First-principles data

According to r2SCAN+U, Na4CuPd3O8 in No. 12 has a copper electric field gradient (Vzz) of -7.38 ×10²¹ V/m², a η of the EFG at Cu of 0.24, a Cu quadrupolar coupling magnitude of 39.3 MHz and a highest Cu NQR frequency of 19.8 MHz.
At the r2SCAN+U level, La3MoO7 in No. 19 shows a molybdenum electric field gradient (Vzz) of -1.85 ×10²¹ V/m², a η of the EFG at Mo of 0.53, a Mo quadrupolar coupling magnitude of 0.986 MHz and a highest Mo NQR frequency of 0.282 MHz.
According to r²SCAN, MgVPd14 in No. 123 has a magnesium electric field gradient (Vzz) of -0.06 ×10²¹ V/m², a η of the EFG at Mg of 0.00, a Mg quadrupolar coupling magnitude of 0.298 MHz, a highest Mg NQR frequency of 0.089 MHz, a vanadium electric field gradient (Vzz) of -1.20 ×10²¹ V/m² and a η of the EFG at V of 0.00.
According to r2SCAN+U, manganese titanate in No. 12 has a manganese electric field gradient (Vzz) of 4.43 ×10²¹ V/m², a η of the EFG at Mn of 0.26, a Mn quadrupolar coupling magnitude of 35.4 MHz, a highest Mn NQR frequency of 10.5 MHz, a titanium electric field gradient (Vzz) of -3.31 ×10²¹ V/m² and a η of the EFG at Ti of 0.55.